Simulation summary

| Formula | Space group | System | Theory | Magnetic moment per atom [Bohr magnetons per atom] |
|---|---|---|---|---|
| Fe2Ge3Si | Fmm2 | +3% shear strain between [001] and [010] | PBEsol | 0.00 |